Formula & Symmetry & Functional & Bulk modulus K [GPa] \\
\hline
Mg2P2Se6 & R-3 & r²SCAN+rVV10 & 28 \\
CaNi2Fe(PO4)3 & Imma, orthorhombic & r²SCAN+U & 122 \\
η-Ti3NiAl2N & - & r2SCAN & 177 \\
Pt3Cd2 & P4/m, tetragonal & r2SCAN & 176 \\
WCd3Zn4Sn8Sb16 & I-4, tetragonal & r²SCAN+rVV10 & 48 \\
PdAu7 & Fm-3m, cubic & r2SCAN & 158 \\
ZrPdSn & F-43m, cubic & r²SCAN+rVV10 & 133 \\
Ag2HgSiSe4 & I-42m, tetragonal & r2SCAN & 53 \\
AcPtI & P-3m1, trigonal & r2SCAN & 19 \\
YPt8P2 & C2/m, monoclinic & r2SCAN & 197 \\
M-type erbium tantalate & - & r2SCAN & 173 \\
Rb2Se2O5 & P1 & r²SCAN+rVV10 & 21 \\